First-principles data

r2SCAN meta-GGA predicts that La3AuIn3Ge2 in P-62m has a nearest neighbours (Au–In) of 2.93 Å, a nearest neighbours (In–Ge) of 2.96 Å and a nearest neighbours (La–Au) of 3.13 Å.
r2SCAN meta-GGA predicts that Ag7Zn2InSb2 in Cmmm has a calculated band gap of 0.00 eV.
r2SCAN meta-GGA predicts that CsCaH2F in P4/mmm has a volume of 19.0 Å³/atom.
r²SCAN+rVV10 predicts that ordered Sr0.75Ca0.25S in P4/mmm has an electron mass (in the ab plane) of 0.41 m_e and an electron mass (along c) of 0.44 m_e.
r2SCAN meta-GGA predicts that BaMgPF in P4/nmm has an elastic constant (C11) of 112 GPa, an elastic constant (C12) of 17.8 GPa, an elastic constant (C13) of 35.0 GPa, an elastic constant (C33) of 70.8 GPa, an elastic constant (C44) of 29.7 GPa and an elastic constant (C66) of 32.6 GPa.
r2SCAN meta-GGA predicts that body-centered cubic Mg has an interband ε2 (0.5 eV) of 22, an interband ε2 (0.75 eV) of 108, an interband ε2 (1 eV) of 82, an interband ε2 (1.25 eV) of 28, an interband ε2 (1.5 eV) of 14 and an interband ε2 (2 eV) of 6.2.
r2SCAN meta-GGA gives HfZrCO in R3m a resistivity times mean free path along worst axis of 32.0 ×10⁻¹⁶ Ω m².
r2SCAN meta-GGA predicts that Y2NiB10 in Pbam has a mean Bader charge (Y) of 1.92 e, a mean Bader charge (Ni) of -0.05 e and a mean Bader charge (B) of -0.38 e.
r2SCAN meta-GGA gives Nb4C2BiS in P-6m2 a states at the Fermi level of 0.51 per eV per atom.
r2SCAN meta-GGA gives ordered Mg0.5Zn0.5TiPd2 in R-3m a volume of 15.2 Å³/atom.
r2SCAN meta-GGA predicts that ScMnPt2 in Pmmm has a net moment of 0.00 μB/atom.
r2SCAN meta-GGA predicts that LaAgPF in P4/nmm has an electron density of states mass of 0.19 m_e, an effective density of conduction states at 300 K of 2.1e+18 per cm³, a distance to the next conduction band of 0.65 eV, a hole mass of 0.36 m_e, a hole density of states mass of 0.99 m_e and an effective density of valence states at 300 K of 2.5e+19 per cm³.